NaPb3 in Pm-3m was studied in MACE-MPA-0 (machine-learned potential), where its shear modulus (Hill average) equals 12.13 GPa, its Young's modulus (Hill average) equals 32.46 GPa, its elastic constant C11 equals 46.22 GPa, its elastic constant C12 equals 27.04 GPa, its elastic constant C44 equals 14.19 GPa and its Poisson's ratio (Hill average) equals 0.338. Within r²SCAN, monoclinic Zn4SSe2Te in Cm, no. 8 is found to have a volume of 23.2 Å³/atom. CsLaNF in R3m was studied in PBE+D3(BJ), where its volume equals 22.6 Å³/atom. rhombohedral ordered In0.5Al0.5Bi in R3m, no. 160 (+1.6% (0001) biaxial strain) was studied in GGA-PBEsol, where its energy relative to the unstrained cell equals 3.967 meV/atom and its mean in-plane stress, positive in tension equals 1.181 GPa. Within GGA-PBE, monoclinic ordered Ta0.5Nb0.5Mo in C2/m, no. 12 is found to have a density of states within about 0.2 eV of the Fermi level of 0.656 states/eV per atom and a mean Fermi velocity of 6.631 10⁵ m/s. trigonal MgPbS2 in P3m1, no. 156 was studied in DFT-LDA, where its calculated band gap equals 0.95 eV. Within GGA-PBEsol, Ni4ZnPb in P-6m2 (remark: doubtful: it includes the strain energy of another functional's geometry) is found to have a formation energy of 0.14 eV/atom. An atomically thin sheet of HfSe2 (ε_biax = +1.6% in plane) was studied in DFT-LDA, where its calculated band gap equals 0.55 eV. Within DFT-LDA, beta-Na3SbS4 (under uniaxial strain of +2% in the [111] direction) is found to have a calculated band gap of 1.69 eV. CoFe in C2/m was studied in DFT-LDA, where its density of states within about 0.4 eV of the Fermi level equals 0.789 states/eV per atom, its spin polarisation near the Fermi level equals -60.99 % and its largest spin moment on one atom equals 2.776 μB. When Fe0.5Co0.5 (B2, Pm-3m) is measured, the ordered moment is 3 μB (for Fe, ordered alloy, approximate value, polarised neutron diffraction). BAlNP in R3m (+2% biaxial strain in the (0001) plane, other dimensions held) was studied in GW (G₀W₀@PBE), where its calculated smallest direct gap equals 2.643 eV. Within DFT-LDA, CoAuCuIn in F-43m is found to have a volume of 13.9 Å³/atom.